DFT results

formula, symmetry, system, theory, enthalpy of formation [eV/atom], observed
Ta₂CF₂, P-3m1, -, DFT-r2SCAN, -1.7, -
MnLu₄S₇, Cm, -, DFT-r2SCAN, -2.1, -
Co₂MoTa₃, Fmm2, -, DFT-r2SCAN, -0.1, -
CdMg₂Te₃, Cc, -, r2SCANh, -0.9, -
nickel tungsten oxide, P2/c, -, DFT-r2SCAN, -2.0, formation enthalpy = -1128 kJ/mol (298 K)
AlGa₂AsSe₃, P1, -, DFT-r2SCAN, -0.7, -
Ti₆O, P-31m, non-spin-polarized, DFT-r2SCAN, -0.9, -
Cu₃PSe₂S₂, Pmn2₁, -, r2SCANh, -0.3, -
Pt₇YSb₂, I4/mmm, -, DFT-r2SCAN, -0.6, -
IrSn₁₁Ba₄O₁₆, P1, -, DFT-r2SCAN, -1.7, -
LiGeSbTe₃, Cm, -, r2SCAN+rVV10, -0.3, -
Mn₃BaO₆, Pnma, -, DFT-r2SCAN, -2.3, -